The reaction [C6H6N]* + Si2Cl6 → Cl* + [C6H6N]Si(SiCl3)Cl2* at a full inhibitor layer of aniline (bound by aniline → C6H6N* + ½ H2; 2.7 per nm²) on clean (110) surface of tungsten (A = 1.48 nm² per cell) was studied in optB88-vdW//r2SCAN+rVV10 (remark: not checked against measurements), where its energy of the adsorbed products relative to the separated reactants equals -1.14 eV.
The reaction Ru(C6H6)(chd) → C12H13Ru* + H* (by C-H scission; Ru(C6H6)(chd) = (benzene)(1,3-cyclohexadiene)ruthenium) at a full inhibitor layer of butanethiol (bound by BuSH → C4H9S* + ½ H2; 6.1 per nm²) on clean (111) surface of copper (surface cell area 1.48 nm², p = 10 Pa) was studied in transition-state theory on optB88-vdW//r2SCAN+rVV10 (remark: not checked against measurements; a surface atom is drawn up, over an unknown barrier; from a constrained structure, not a true saddle; the final products' energy is unknown; with estimated vibrations), where its log10 of net reaction events per site per second at 150 °C, disregarding competing reactions equals -45.3, its log10 of net reaction events per site per second at 250 °C, disregarding competing reactions equals -36.8 and its log10 of net reaction events per site per second at 350 °C, disregarding competing reactions equals -30.9.
Within transition-state theory on r2SCAN+rVV10, the reaction Ru(tmm)(CO)3 → Ru(tmm)(CO)2* + CO (Ru(tmm)(CO)3 = tricarbonyl(trimethylenemethane)ruthenium) at a full inhibitor layer of butylphosphonic acid (bound by BuPO3H2 + OH* → PC4H10O3* + H2O; 3.8 per nm²), less one molecule per cell, on disordered RuO<sub>2</sub> on Ru(0001) with an OH density of 3.8 nm⁻² (ruthenium native-oxide model) (surface cell area 1.57 nm², p = 10 Pa) (remark: not checked against measurements; from a constrained structure, not a true saddle; its electronic state is in doubt; one patch of a glass that a learned potential made; the final products' energy is unknown; the reference layer relaxed to a lower form; with estimated vibrations) is found to have a log10 of net reaction events per site per second at 150 °C, disregarding competing reactions of -36.6, a log10 of net reaction events per site per second at 250 °C, disregarding competing reactions of -29.8 and a log10 of net reaction events per site per second at 350 °C, disregarding competing reactions of -25.1.
Within r2SCAN+rVV10, the reaction RuCpEt(CO)2 → Ru(C5H5)(CO)2* + Et* (RuCpEt(CO)2 = dicarbonyl(cyclopentadienyl)(ethyl)ruthenium) at a full inhibitor layer of butanethiol (bound by BuSH → C4H9S* + ½ H2; 5.6 per nm²), less one molecule per cell, on bare TiN(100) (1.78 nm² cell) (remark: not checked against measurements; from a constrained structure, not a true saddle; its electronic state is in doubt; the inhibitors move aside, over an unknown barrier; the reference layer relaxed to a lower form) is found to have an activation energy E<sub>a</sub> referenced to the adsorbed state of 3.90 eV.
The reaction Si-H* + Hf(MeCp)2Me(OMe) → Si-Hf(MeCp)2(OMe)* + CH4 (Hf(MeCp)2Me(OMe) = methoxo(methyl)bis(methylcyclopentadienyl)hafnium) on hydrogen-terminated 4H-SiC(0001) surface with one H bonded to each topmost Si (surface cell area 0.98 nm², p = 10 Pa) was studied in transition-state theory on optB88-vdW//r2SCAN+rVV10 (remark: r2SCAN+rVV10 missed its lab check on sticking probabilities; a lower path may exist; on the hexagonally stacked one of this polytype's two terraces), where its log10 of net reaction events per site per second at 150 °C, disregarding competing reactions equals -20.9, its log10 of net reaction events per site per second at 250 °C, disregarding competing reactions equals -17.4, its log10 of net reaction events per site per second at 350 °C, disregarding competing reactions equals -15.0 and its log10 of net reaction events per site per second at 450 °C, disregarding competing reactions equals -13.3.
Within transition-state theory on ωB97M-V//r2SCAN+rVV10, H2 adsorbed on β-Si3N4(0001) with 6.0 OH and 6.0 NH per nm², carrying the product of O-H* + Ru(EtCp)(NC4H4) → O-Ru(EtCp)* + pyrrole (1.50 nm² cell, gas at 10 Pa) (remark: not checked against measurements; the slab has a lower form) is found to have a log10 of the equilibrium site occupancy (fraction of sites) by the intact molecule at 250 °C, neglecting reactions of -5.3.
Within transition-state theory on rev-vdW-DF2//r2SCAN+rVV10, the reaction O-H* + CCTBA → O-Co2(CO)6(C6H10·H)* (CCTBA = dicobalt hexacarbonyl tert-butylacetylene) on methylated amorphous SiO<sub>2</sub> as a model for SiOCH, with 2.8 Si–CH<sub>3</sub> nm⁻² and 1.4 OH nm⁻² (surface cell area 1.45 nm², p = 10 Pa) (remark: this method missed its lab check on sticking probabilities; a lower path may exist; one patch of a glass that a learned potential made; the product can fall back, so it assumes a further step that takes 1 s; the slab may have a lower form; with estimated vibrations) is found to have a log10 of net reaction events per site per second at 150 °C, disregarding competing reactions of -21.5, a log10 of net reaction events per site per second at 250 °C, disregarding competing reactions of -20.5, a log10 of net reaction events per site per second at 350 °C, disregarding competing reactions of -19.8 and a log10 of net reaction events per site per second at 450 °C, disregarding competing reactions of -19.3.
Within r2SCAN+rVV10, the reaction Ru(cymene)(chd·H)* + H2 → RuH(cymene)(chd·H)* + H* (with that H on an atom that held the fragment) on hydroxylated monoclinic ZrO2(-111), with 4.5 bridging OH per nm², carrying the product of O-H* + Ru(cymene)(chd) → O-Ru(cymene)(chd·H)* (A = 1.33 nm² per cell) is found to have a r(H–O) for the bond formed, product structure of 0.98 Å and a r(Ru–H) for the bond formed, product structure of 1.75 Å.
The reaction HfCl4 → HfCl3* + Cl* at a full inhibitor layer of pyridine (bound by pyridine → C5H4N* + H*; 3.8 per nm²), less one molecule per cell, on bare C54 TiSi<sub>2</sub>(001) surface (A = 1.57 nm² per cell) was studied in optB88-vdW//r2SCAN+rVV10 (remark: not checked against measurements; a higher saddle may lie on the way; the slab has a lower form), where its activation energy E<sub>a</sub> referenced to the adsorbed state equals 1.60 eV.
Within transition-state theory on rev-vdW-DF2//r2SCAN+rVV10, bis(ethylcyclopentadienyl)ruthenium adsorbed on clean (111) surface of rhodium (surface cell area 0.99 nm², p = 10 Pa) (remark: this method missed its lab check on desorption; crowded by its periodic images; its electronic state is in doubt; r2SCAN+rVV10's magnetism here may be an artefact; the adsorbed molecule has a nearly broken bond) is found to have a log10 of the equilibrium site occupancy (fraction of sites) by the intact molecule at 250 °C, neglecting reactions of 0.0.
Within optB88-vdW//r2SCAN+rVV10, the reaction [C5H5N]* + Ru(tmm)(CO)3 → [C5H5N]Ru(tmm)(CO)2* + CO (Ru(tmm)(CO)3 = tricarbonyl(trimethylenemethane)ruthenium) at a full inhibitor layer of pyridine (bound by pyridine → C5H4N* + H*; 2.0 per nm²) on amorphous MoO<sub>3</sub> slab with a surface OH density of 4.1 per nm², modeling the native oxide on molybdenum (A = 1.46 nm² per cell) (remark: not checked against measurements; one patch of a glass that a learned potential made) is found to have a reaction energy from the separated reactants to the separated products of 1.21 eV.
The reaction O-[C3H9Si]* + MoCl5 → O-MoCl4* + [C3H9Si]Cl at a full inhibitor layer of (dimethylamino)trimethylsilane (bound by SiMe3(NMe2) + H* → SiC3H9* + C2H7N; 2.3 per nm²), less one molecule per cell, on hydroxylated rutile SnO2(110), with 4.7 terminal OH and 4.7 bridging OH per nm² (1.29 nm² cell, gas at 10 Pa) was studied in transition-state theory on HSE06-D3(BJ)//r2SCAN+rVV10 (remark: not checked against measurements; a higher saddle may lie on the way; an unconfirmed saddle; sensitive to the slab's thickness; with estimated vibrations), where its log10 of net reaction events per site per second at 250 °C, disregarding competing reactions equals -24.7, its log10 of net reaction events per site per second at 400 °C, disregarding competing reactions equals -17.9 and its log10 of net reaction events per site per second at 550 °C, disregarding competing reactions equals -14.7.
Mo(CO)6 adsorbed on pristine NiSi(010) in the Pnma setting, where b is the smallest lattice parameter (A = 1.13 nm² per cell) was studied in r2SCAN+rVV10 (remark: the slab has a lower form), where its nearest-neighbour distance from the molecule's C to surface Si equals 1.86 Å, its nearest-neighbour distance from the molecule's C to surface Ni equals 1.82 Å, its nearest-neighbour distance from the molecule's O to surface Si equals 1.77 Å, its maximum fractional increase in the molecule's Mo-C bond length upon adsorption equals 20 % and its net Bader charge of the adsorbed molecule equals -1.77 e.
The reaction Hf(NMe2)4 → C8H23HfN4* + H* (by C-H scission; Hf(NMe2)4 = tetrakis(dimethylamido)hafnium) on clean (111) surface of iridium (surface cell area 1.02 nm², p = 10 Pa) was studied in transition-state theory on r2SCAN+rVV10 (remark: this method missed its lab check on sticking probabilities; assumes that the H is carried off; crowded by its periodic images), where its log10 of net reaction events per site per second at 150 °C, disregarding competing reactions equals 4.1, its log10 of net reaction events per site per second at 250 °C, disregarding competing reactions equals 4.1, its log10 of net reaction events per site per second at 350 °C, disregarding competing reactions equals 4.0 and its log10 of net reaction events per site per second at 450 °C, disregarding competing reactions equals 4.0.
The reaction HfCl4 → HfCl3* + Cl* at a full inhibitor layer of FC6H4NH2 (bound by FC6H4NH2 + OH* → C6H5NF* + H2O; 3.3 per nm²) on amorphous HfO2 with 6.7 OH per nm² (1.19 nm² cell) was studied in HSE06-D3(BJ)//r2SCAN+rVV10 (remark: not checked against measurements; one patch of a glass that a learned potential made; the top may be a constrained point on the way into the layer; the top of the way in, as none of the reaction's own was located), where its E<sub>TS</sub> relative to the separated reactants equals 0.07 eV and its transition-state energy difference between the inhibited and uninhibited surfaces (inhibited − uninhibited, each at its best site) equals 2.43 eV.
Within r2SCAN+rVV10, H2 adsorbed on Cu2O(100) with 5.6 bridging OH per nm² (a model of copper's native oxide), carrying the product of O-H* + Mo(NMe2)4 → O-Mo(NMe2)3* + HNMe2 (A = 1.43 nm² per cell) (remark: not checked against measurements) is found to have a molecular adsorption energy (negative if bound) of -0.04 eV.